DFT results

Calculations on an O atom (neighbours Ga at 1.89 Å (which has 4 O), Ga at 1.94 Å (4 O), In at 2.18 Å (5 O), Zn at 2.28 Å (4 O); 2.11 Å from the defect) at an O vacancy (charge +1; the missing O was bonded to 1 In, 1 Ga and 1 Zn; nearest metals Zn at 1.7 Å, Ga at 1.9 Å, In at 2.6 Å, Ga at 3.0 Å and Ga at 3.0 Å) in amorphous oxide with a metal composition of In:Ga:Zn = 1:3:2 with LAK on r²SCAN geometries (remark: a learned potential made the glass; this form is never the stable one in HSE06) yield a net s spin on the atom (in its PAW sphere) of 0.008 electrons and a net p spin on the atom (in its PAW sphere) of 0.043 electrons.

With HSE06 on r²SCAN geometries, we obtain for a Ga atom (neighbours O at 1.81, 1.85, 1.85 and 1.93 Å; nearest metal Zn at 2.88 Å; 6.28 Å from the defect) at an O vacancy holding one H (charge 0; as H on metal; the missing O was bonded to 1 In, 1 Ga and 1 Zn; nearest metals Zn at 1.8 Å, In at 2.4 Å, Ga at 2.8 Å, In at 3.2 Å and Zn at 3.4 Å) in low-density amorphous InGaZnO₄ (5.53 g/cm³) (remark: a learned potential made the glass; it may ionize in a larger cell; this form is never the stable one in HSE06) a net s spin on the atom (in its PAW sphere) of 0.003 electrons, a net p spin on the atom (in its PAW sphere) of 0.001 electrons and a net d spin on the atom (in its PAW sphere) of 0.001 electrons.

Calculations on a Zn atom (neighbours O at 1.89, 1.90, 2.06, 2.22 and 2.39 Å; nearest metal Ga at 2.75 Å; 2.97 Å from the defect) at interstitial H (charge 0; as H on metal; nearest metals Zn at 1.7 Å, Zn at 1.9 Å, Zn at 2.9 Å, Zn at 3.0 Å and Ga at 3.1 Å) in amorphous gallium-zinc oxide (1:2 Ga:Zn) with r²SCAN (remark: a learned potential made the glass; this form is never the stable one in HSE06) yield a net s spin on the atom (in its PAW sphere) of -0.002 electrons, a net p spin on the atom (in its PAW sphere) of -0.002 electrons and a net d spin on the atom (in its PAW sphere) of 0.007 electrons.

Calculations on a Zn atom (neighbours O at 1.94, 2.01, 2.05 and 2.19 Å; H at 1.78 Å; nearest metal Ga at 2.90 Å; 1.78 Å from the defect) at interstitial H (charge 0; as H on metal; nearest metals Zn at 1.8 Å, Ga at 2.2 Å, In at 3.2 Å, In at 3.3 Å and Ga at 3.3 Å) in amorphous oxide with a metal composition of In:Ga:Zn = 1:2:1 with HSE06 on r²SCAN geometries (remark: a learned potential made the glass; the structure isn't a minimum in HSE06; this form is never the stable one in HSE06) yield a net s spin on the atom (in its PAW sphere) of -0.010 electrons, a net p spin on the atom (in its PAW sphere) of 0.008 electrons and a net d spin on the atom (in its PAW sphere) of 0.046 electrons.

With LAK on r²SCAN geometries, we obtain for a Ga atom (neighbours O at 1.85, 1.89, 2.01 and 2.16 Å; nearest metal In at 3.00 Å; 1.78 Å from the defect) with the most spin in its sphere at an O vacancy (charge +1; the missing O was bonded to 1 In, 1 Ga and 1 Zn; nearest metals Ga at 1.8 Å, In at 2.3 Å, Zn at 2.6 Å, Ga at 3.4 Å and Zn at 3.5 Å) in amorphous In-Ga-Zn oxide (In:Ga:Zn = 2:1:1) (remark: a learned potential made the glass; it may ionize in a larger cell; this form is never the stable one in HSE06) a net s spin on the atom (in its PAW sphere) of 0.096 electrons, a net p spin on the atom (in its PAW sphere) of 0.081 electrons and a net d spin on the atom (in its PAW sphere) of 0.001 electrons.

Calculations on an O atom (neighbours Ga at 1.90 Å (which has 4 O), Zn at 1.96 Å (3 O), Zn at 1.99 Å (3 O), Zn at 2.00 Å (4 O); 2.55 Å from the defect) at an O vacancy (charge +1; the missing O was bonded to 1 Ga and 3 Zn; nearest metals Zn at 1.9 Å, Zn at 1.9 Å, Ga at 2.0 Å, Zn at 2.1 Å and Zn at 3.7 Å) in amorphous gallium-zinc oxide (1:1 Ga:Zn) with LAK on r²SCAN geometries (remark: a learned potential made the glass; this form is never the stable one in HSE06) yield a net s spin on the atom (in its PAW sphere) of 0.007 electrons and a net p spin on the atom (in its PAW sphere) of 0.055 electrons.

Calculations on an O atom (neighbours Ga at 1.85 Å (which has 4 O), Ga at 1.86 Å (5 O), Ga at 2.11 Å (6 O); 2.23 Å from the defect) at an O vacancy (charge +1; the missing O was bonded to 4 Ga; nearest metals Ga at 1.7 Å, Ga at 2.1 Å, Ga at 2.2 Å, Ga at 2.3 Å and Ga at 3.3 Å) in Ga₂O₃ in the amorphous state with r²SCAN (remark: a learned potential made the glass; this form is never the stable one in HSE06) yield a net s spin on the atom (in its PAW sphere) of 0.008 electrons and a net p spin on the atom (in its PAW sphere) of 0.056 electrons.

With HSE06 on r²SCAN geometries, we obtain for an O atom (neighbours In at 2.09 Å (which has 4 O), In at 2.19 Å (5 O), In at 2.37 Å (6 O), In at 2.46 Å (6 O); 2.35 Å from the defect) at an O vacancy (charge +1; the missing O was bonded to 4 In; nearest metals In at 2.0 Å, In at 2.2 Å, In at 2.3 Å, In at 2.7 Å and In at 3.4 Å) in In₂O₃ in the amorphous state (remark: a learned potential made the glass; it may ionize in a larger cell; this form is never the stable one in HSE06) a net s spin on the atom (in its PAW sphere) of 0.005 electrons and a net p spin on the atom (in its PAW sphere) of 0.043 electrons.

With HSE06 on r²SCAN geometries, we obtain for an In atom (neighbours O at 2.09, 2.10, 2.18, 2.26 and 2.28 Å; nearest metal Ga at 2.92 Å; 2.17 Å from the defect) at an O vacancy (charge +1; the missing O was bonded to 1 In and 2 Ga; nearest metals Ga at 1.9 Å, In at 2.2 Å, Ga at 2.4 Å, Ga at 3.4 Å and Ga at 3.7 Å) in amorphous indium-gallium oxide (1:5 In:Ga) (remark: a learned potential made the glass; this form is never the stable one in HSE06) a net s spin on the atom (in its PAW sphere) of 0.029 electrons, a net p spin on the atom (in its PAW sphere) of 0.022 electrons and a net d spin on the atom (in its PAW sphere) of 0.007 electrons.

With HSE06 on r²SCAN geometries, we obtain for a Zn atom (neighbours O at 1.92, 1.98, 2.02 and 2.04 Å; nearest metal Ga at 2.89 Å; 4.64 Å from the defect) at an O vacancy holding two H (charge +1; as H2; the missing O was bonded to 3 Ga; nearest metals Ga at 1.9 Å, Ga at 2.4 Å, Ga at 2.8 Å, Ga at 3.0 Å and Ga at 3.2 Å) in amorphous oxide with a metal composition of In:Ga:Zn = 1:4:1 (remark: a learned potential made the glass; this form is never the stable one in HSE06) a net s spin on the atom (in its PAW sphere) of 0.002 electrons, a net p spin on the atom (in its PAW sphere) of 0.001 electrons and a net d spin on the atom (in its PAW sphere) of 0.001 electrons.

Calculations on a Ga atom (neighbours O at 1.84, 1.88 and 1.89 Å; H at 1.86 Å; nearest metal Ga at 2.67 Å; 1.53 Å from the defect) at an O vacancy holding one H (charge 0; as H on metal; the missing O was bonded to 3 Ga; nearest metals Ga at 1.5 Å, Ga at 1.8 Å, Ga at 2.1 Å, Ga at 3.2 Å and Ga at 3.7 Å) in amorphous Ga-Zn oxide (Ga:Zn = 5:1) with LAK on r²SCAN geometries (remark: a learned potential made the glass; this form is never the stable one in HSE06) yield a net s spin on the atom (in its PAW sphere) of 0.034 electrons, a net p spin on the atom (in its PAW sphere) of 0.046 electrons and a net d spin on the atom (in its PAW sphere) of 0.018 electrons.

With HSE06 on r²SCAN geometries, we obtain for an In atom (neighbours O at 2.03, 2.05, 2.06, 2.17 and 2.37 Å; nearest metal Zn at 3.23 Å; 3.92 Å from the defect) at an O vacancy (charge +1; the missing O was bonded to 1 In, 1 Ga and 2 Zn; nearest metals Zn at 2.2 Å, Ga at 2.3 Å, In at 2.5 Å, Zn at 2.7 Å and Zn at 2.9 Å) in amorphous oxide with a metal composition of In:Ga:Zn = 1:1:2 (remark: a learned potential made the glass; this form is never the stable one in HSE06) a net s spin on the atom (in its PAW sphere) of 0.002 electrons, a net p spin on the atom (in its PAW sphere) of -0.001 electrons and a net d spin on the atom (in its PAW sphere) of 0.001 electrons.